Q: What does r²SCAN give for Ca2Ni15Zn2 (R-3m, #166)?
A: The states at the Fermi level is 0.99 per eV per atom.